FeMn2Co3Pt4 (Amm2) was studied in DFT (PBEsol) (remark: doubtful: the cell and its end members may not have kept one structure), where its excess enthalpy over a mechanical mixture of Amm2 FeCo5Pt4 and Amm2 FeMn5Pt4 equals -1.089 meV atom⁻¹.